With r2SCAN-D4//ωB97X-D3(BJ), we obtain for the reaction Mn(OH)(CO)₃(g) + e⁻ → Mn(OH)(CO)₂⁻(g) + CO⁺(g) + e⁻ (remark: not checked against measurements; the double hybrid and the other functionals disagree; a ground state's spin is unsure) an Eth (thermochemical, 0 K) of 14.25 eV.
With optB88-vdW//rev-vdW-DF2, we obtain for the reaction MoO(N(CH3)2)* → Mo(N(CH3)2)* + O* on Mo(321) (remark: this method puts whole depositions too far uphill) a reaction energy with each species adsorbed separately of 0.08 eV.